When a neutral Co vacancy (V_Co) in FeCoAs4 (P2/m) (24-atom simulation cell) is calculated with DFT (r2SCAN), the density of states within about 0.4 eV of the Fermi level is 0.283 states/eV per atom, the spin polarisation near the Fermi level is 6.54 %, the net spin moment of the cell is 2.645 μB and the largest spin moment on one atom is 0.947 μB. We ran rev-vdW-DF2+U on zircon-type holmium orthovanadate and found that its largest spin moment on one atom is 3.898 μB. We ran DD-PBE0 on Sr4Zn2N2AsP (Pm) and found that its computed band gap is 1.4 eV. We ran DFT (PBEsol) on Sn on the Bi site (Sn_Bi) in Ba2ScBiO6 (Fm-3m) (1-in-4 replacement) and found that its substitution energy is -1.0 eV. When CuAl2-type dichromium boride is calculated with r2SCAN-L, the density of states within about 0.4 eV of the Fermi level is 0.827 states/eV per atom. When LaAu4 (I4/mmm) is calculated with hybrid DFT (HSE06), the computed band gap is 0.0 eV. We ran HSE03 on ordered LaSi0.875Ge0.125 (Cm) and found that its volume is 26 Å³ per atom. When a neutral Ge vacancy (V_Ge) (site 2 of 2) in YGe2TaO8 (I-4m2) (36 atoms per supercell, pure elements as reference) is calculated with SCAN (remark: doubtful: it includes the strain energy of another functional's geometry), the formation energy is 7.3 eV. When a (10-10)-oriented film of LuAgSn (~8 Å thick, outermost Ag replaced by Au) is calculated with hybrid DFT (HSE06), the density of states within about 0.2 eV of the Fermi level is 0.469 states/eV per atom. We ran PBEsol+DMFT on Mo2VSnS8 (Imm2) and found that its largest lasting moment of a d shell in the paramagnet is 0.944 μB, its largest instantaneous moment of a d shell is 1.933 μB and its mass enhancement of the quasiparticles is 2.033. We ran MACE-MPA-0 (machine-learned potential) on Ag8Ga2Sb (C2/m) and found that its elastic Debye temperature is 165.6 K. When Mn4GeS8 (R-3m) is calculated with DFT (PBEsol), the density of states within about 0.4 eV of the Fermi level is 0.486 states/eV per atom, the spin polarisation near the Fermi level is -47.83 % and the largest spin moment on one atom is 3.142 μB. We ran DFT (r2SCAN) on Ba12Sr3P2Te13 (Fmm2) (closely spaced impurity pair) and found that its net spin moment of the cell is 2 μB. We ran hybrid DFT (HSE06) on a (100)-oriented surface of Cu5Zn2Al (I4/mmm) (3.7 Å slab) (remark: doubtful) and found that its work function is 4.2 eV. We ran r2SCAN+SOC on Ag4Al3 (Immm) and found that its density of states within about 0.2 eV of the Fermi level is 0.262 states/eV per atom. When Zr2TiSnO8 (Pmma) is calculated with hybrid DFT (HSE06) (remark: doubtful: the cell and its end members may not have kept one structure), the energy of mixing from ZrTiO4 and ZrSnO4 in the Pmma structure is -2.023 meV/atom.